Calculated properties

Within PBE0-D3(BJ)/SMD//B3LYP-D4, the aqueous cleavage of the Si-N bond of Si(CH2SiH3)(OH)2-NHSiH3 (a cluster model of SiCN) by H2PO4⁻ (3 further explicit waters, etchant at 1 mol/L, associative path) (remark: this method missed its lab check; in ωB97M-V/SMD it lies below a neighboring minimum, so is no barrier from that side) is found to have a Gibbs free energy of TS2 (Si–N bond cleavage) relative to the separated reactants at 25 °C of 10.4 kJ/mol. the aqueous WO₂(OH)-OWO₂OH + F⁻ reaction (W–O cleavage, WO₃ cluster model) (+1 explicit H₂O, etchant 1 mol/L, metal coordinates the incoming group first) was studied in LC-ωPBE-D3(BJ)/SMD//B3LYP-D4 (remark: this method missed its lab check; in ωB97M-V/SMD it lies below a neighboring minimum, so is no barrier from that side; includes the metal's uptake of water; the metal may hold too few waters; with so few waters the separated reactants lie too high, so the etchant seems too reactive; forms with a further bridge, which can be much lower, were left out), where its Gibbs energy of the second transition state relative to the separated reactants (W-O forms, W-O breaks and H transfer, 25 °C) equals -59.9 kJ/mol. Within ωB97M-V/C-PCM//B3LYP-D4, Si-H scission by F⁻ (aq., Si(SiH₃)₃-H cluster for Si) (1 M etchant, no further explicit water, associative path) (remark: this method missed its lab check; no saddle was found, so a constrained structure stands in for it; in ωB97M-V/SMD it lies below a neighboring minimum, so is no barrier from that side; with so few waters the separated reactants lie too high, so the etchant seems too reactive) is found to have a Gibbs free energy of TS2 (Si–H bond cleavage) relative to the separated reactants at 25 °C of 63.7 kJ/mol. the aqueous cleavage of the Si-O bond of Si(OH)F2-OH by HF2⁻ with NH4⁺ (explicit solvation by 3 extra waters, 1 molar etchant in preassociated form, associative channel) was studied in PBE0-D3(BJ)/SMD//B3LYP-D4 (remark: this method missed its lab check; in ωB97M-V/SMD it lies below a neighboring minimum, so is no barrier from that side), where its TS2 free energy referenced to the free reactants (H-transfer step, T = 25 °C) equals 3.3 kJ/mol.